First-principles data

K2 Mo1 O7 S1 (Cc); r²SCAN; shear modulus 12 GPa; Young's modulus 30 GPa
Al2 S4 Sn1 (Pccn); r2SCAN+rVV10; shear modulus 21 GPa; Young's modulus 51 GPa
K2HfMo2O9 (P42/m); r2SCAN+U+rVV10; shear modulus 6 GPa; Young's modulus 16 GPa
Co2MnSb (Cmcm); r²SCAN; shear modulus 45 GPa; Young's modulus 115 GPa